Computed values

Task: estimate the HISS result for TaAuAg (P4/nmm).
Answer: density of states within about 0.2 eV of the Fermi level 0.307 states/eV per atom

Task: estimate the r2SCAN+D4 result for a neutral In vacancy in In2STe2 (Cm) (35-atom cell, from the pure elements) (remark: doubtful: it includes the strain energy of another functional's geometry).
Answer: defect formation energy 3.35 eV

Task: estimate the PET-OMAD-S (machine-learned potential) result for the (10-10) surface of Ag3CuIn3 (P63/mmc) (14.4 Å film).
Answer: surface energy 0.69 J/m²

Q: What does PET-MAD-S 1.6 (machine-learned potential) give for RaPtBr2Cl4 (C2, #5)?
A: The volume is 29.2 Å³ per atom.

Q: What does vdW-DF3-opt2 give for Na_Sr in SrScAs (I4/mmm, #139) (1 of 10 replaced)?
A: The density of states within about 0.4 eV of the Fermi level is 1.016 states/eV per atom.

Q: What does rMS-RPBEl give for neutral V_Zr (8-fold site) in Zr5ZnSb3 (P63/mcm, #193) (36-atom supercell)?
A: The density of states within about 0.4 eV of the Fermi level is 0.522 states/eV per atom.

Q: What does PBEsol give for gallium arsenate (110) (C2221, #20) (5.0 Å thick film)?
A: The surface energy is 0.42 J/m².

Task: estimate the BLYP result for Zr3Ru2Sn3 (P-62m, #189).
Answer: density of states within about 0.4 eV of the Fermi level 0.488 states/eV per atom